First-principles data

Crystal  Symmetry  Functional  Remark  Result
hexagonal NdMn₆Ge₆  P6/mmm  r2SCAN  4f moments left out; the magnetic order is undecided  largest atomic moment 2.51 μB; magnetisation 0.00 T; size of the spin polarisation at Fermi level 0.00 %; lead of parallel spins over the best other order -14 meV per magnetic atom
orthorhombic Mn₃Ni₅  Cmmm  r2SCAN  -  volume 11 Å³/atom